First-principles data

- amorphous SiOCN network in which 11% of the atoms are hydrogen (simulation cell Si40O40N18C10H14), one HCl molecule, most favorable site in one cell, center to nearest glass atom 2.79 Å before insertion, shortest contact after insertion 1.88 Å for H–O: rev-vdW-DF2 on r2SCAN+rVV10 geometries (remark: not checked against measurements; the glass is a bond-switching model; for the intact gas, which may also react with the glass) solution energy E_sol (gas-phase reference, negative = bound) -0.55 eV
- the gas-phase dissociative ionization e⁻ + AlH2Br → AlHBr⁺ + H + 2 e⁻: ωB97M-V//ωB97X-D3(BJ) (remark: not checked against measurements) minimum energy thermochemically required for the reaction at 0 K 10.79 eV